First-principles data

[r²SCAN+rVV10] α-AlF3(01-12) at its fivefold site, ligand transfer F* + AlCl(CH3)2 → Cl* + AlF(CH3)2, which hands Cl to a top Al atom (originally bonded to 5 F; already with 1 Cl in place of as many F), 1.92 nm² cell (remark: other bonds change too; the ligand ends on another atom): product Cl-Al separation across the intended bond = 3.99 Å